Task: estimate the r2SCAN result for the (221) face of Mo3B2 in P4/mbm.
Answer: surface energy γ 3.07 J/m²

Q: What does r2SCAN give for the (213) face of ordered Hf0.75Ti0.25NiGe in I-42m (spin-restricted) (remark: may be polar)?
A: The surface energy γ is 2.39 J/m².

Q: What does r2SCAN give for Ti2VTc in Fm-3m?
A: The elastic shear modulus is 67 GPa and the E-modulus is 176 GPa.

Q: What does vdW-DF-cx give for Bi8Te3 in R-3m?
A: The volume per atom is 34.2 Å^3/atom.

Q: What does r2SCAN+U give for MnTi2O5 in P-1?
A: The density is 4.38 g/cm3 and the ΔE vs. competing phases is 29 meV atom⁻¹.

Q: What does r2SCAN give for the (121) face of LaIrO3 in Pnma?
A: The surface energy γ is 1.55 J/m².

Task: estimate the r2SCAN result for the (112) surface of NaZn9Ga2 in I41/amd.
Answer: surface energy γ 0.79 J/m²

Q: What does r2SCAN+rVV10 give for Y2Tc3Si in P6_3/mmc?
A: The volume per atom is 17.8 Å^3/atom.

Q: What does r2SCAN give for SrMnSbO6 in P312?
A: The ΔE_f is -2.00 eV atom⁻¹.

Task: estimate the r2SCAN result for the (103) face of AgIn5 in P4/mmm.
Answer: E_vac − E_F 4.00 eV

Task: estimate the r2SCAN result for Y3CoO in Pnma.
Answer: density 5.75 g/cm3, cohesive energy per atom 5.29 eV atom⁻¹ and total DOS at the Fermi energy 0.666 per eV per atom

Q: What does PBEsol give for the (331) surface of CoAl2 in Fm-3m (no spin)?
A: The E_vac − E_F is 4.43 eV.

Task: estimate the TASK result for ZnSb2O4 in C2/m.
Answer: calculated E_gap 2.79 eV

Q: What does r2SCAN+U give for Zn4NiO5 in P1?
A: The bulk modulus B is 147 GPa.

Task: estimate the DD-RSH-CAM with spin-orbit coupling result for PtGeS in Pca2_1.
Answer: calculated E_gap 1.22 eV

Q: What does r2SCAN give for NiRu3Al4 in P4/mmm (spin-orbit: if heavy)?
A: The electrical resistivity due to phonon scattering at 300 K in the direction of highest conductivity (r²SCAN plus any spin-orbit coupling correction) is 9.90 micro-ohm cm, the resistivity along the most resistive direction divided by that along the least resistive (r²SCAN, any spin-orbit correction included) is 2.84, the ρ_ph(77 K) from Ziman's formula (r2SCAN, with any SOC correction) is 1.66 micro-ohm cm, the d ln ρ_e-ph/dT at T = 300 K (r2SCAN, SOC-corrected where applicable) is 0.375 % per K, the r2SCAN Drude scattering time τ of electrons at 300 K, including any SOC correction is 11.7 fs and the Drude plasma frequency from r2SCAN, SOC-corrected where applicable is 5.76 eV.

Task: estimate the r2SCAN+U result for NaNiIO6 in P312.
Answer: net magnetization 0.00 Bohr magnetons per atom

Task: estimate the r2SCAN+D4 result for GeNb9O9Cl20F in Cm.
Answer: bulk modulus B 27 GPa

Task: estimate the r2SCAN+rVV10 result for the (100) surface of KZnInAs2 in Pnma.
Answer: VBM depth below vacuum 3.38 eV

Q: What does r2SCAN+rVV10 give for wurtzite MgTe?
A: The phononic thermal conductivity κ_ph parallel to the crystallographic a axis at 300 K from the BTE at the r2SCAN level is 12.61 W m-1 K-1, the phonon thermal conductivity along b at 300 K from r²SCAN Boltzmann transport calculations is 12.61 W m-1 K-1, the κ_L,c(300 K) from DFT (r2SCAN) + phonon BTE is 15.24 W m-1 K-1, the Λ at κ_cum/κ_L = 0.5 (r2SCAN phonon BTE, 300 K) is 107.3 nm, the average lattice thermal conductivity κ_L at 300 K without isotope scattering (Boltzmann transport equation, r2SCAN) is 14.07 W m-1 K-1 and the four-phonon contribution to the total scattering rate of heat-carrying phonons at 300 K (BTE, r2SCAN) is 21.0 %.

Task: estimate the a learned potential, Reuss's bound at 300 K, on a structure that the potential relaxed and DFT didn't result for NaNiSbO4 in Pmc2_1.
Answer: Reuss bulk modulus at 300 K from a machine-learning interatomic potential 122.4 GPa

Task: estimate the r2SCAN result for CuAu-ordered CuAlSe2 in P-4m2.
Answer: net magnetization 0.00 Bohr magnetons per atom

Task: estimate the r2SCAN+rVV10 result for PbSiF6 in P4_2/mcm.
Answer: net magnetization 0.00 Bohr magnetons per atom

Task: estimate the r2SCAN result for Be4B6O13 in I-43m.
Answer: density 3.03 g/cm3, ΔE vs. competing phases 50 meV atom⁻¹ and cohesive energy per atom 6.56 eV atom⁻¹

Task: estimate the LDA result for AlP in P4_2/mnm (compare: structure).
Answer: volume in the local-density approximation 21.00 Å^3/atom and formation energy in the local density approximation -0.529 eV atom⁻¹
As measured, AlP (zinc blende, F-43m) has a formation enthalpy of -167 kJ/mol (298 K).

Q: What does r2SCAN with the gap of HSE06, with independent particles give for MgZnTi2O6 in R3?
A: The largest principal refractive index in the long-wavelength limit is 2.17 and the single-oscillator energy E_0 is 8.2 eV.

Q: What does rev-vdW-DF2 give for NF3 in R3c?
A: The ΔE_f is -0.53 eV atom⁻¹.

Q: What does r2SCAN give for ScAlO3 in Pna2_1?
A: The bulk modulus B is 178 GPa.
In the lab, ScAlO3 (orthorhombic perovskite, Pnma) shows a bulk modulus of 232 GPa (298 K).

Q: What does Boltzmann equation in PET-MAD, on a structure that the potential relaxed and DFT didn't give for ordered AuIn0.25Ga0.75O2 in P6_3/mmc (temperature: 300, grain: 50)?
A: The relative contribution of four-phonon processes to the scattering of heat-carrying modes at 300 K, from the Boltzmann transport equation with a machine-learned potential is 8.2 %, the cutoff MFP giving half of the total lattice thermal conductivity at 300 K by the BTE with a machine-learned force field is 84.7 nm, the MLIP lattice thermal conductivity in the a direction at 300 K from the phonon BTE is 9.25 W m-1 K-1, the lattice thermal conductivity κ_b at 300 K from BTE calculations with an ML potential is 9.25 W m-1 K-1, the lattice thermal conductivity along the c axis at 300 K (BTE, MLIP) is 18.79 W m-1 K-1 and the average lattice thermal conductivity at 300 K for a grain size of 50 nm (BTE, machine-learning potential) is 5.01 W m-1 K-1.

Task: estimate the r2SCAN result for Ta2Tc5Ge2 in P3m1.
Answer: density 12.42 g/cm3, ΔE vs. competing phases 11 meV atom⁻¹, cohesive energy per atom 6.43 eV atom⁻¹ and total DOS at the Fermi energy 0.21 per eV per atom

Q: What does r2SCAN+U give for BaMn2VO4(AsO4) in I-42d?
A: The ΔE_f is -2.35 eV atom⁻¹.

Q: What does r2SCAN+rVV10, from the Fermi surface give for Ga2Sn2Ge in I-4?
A: The average Drude plasma frequency is 3.67 eV.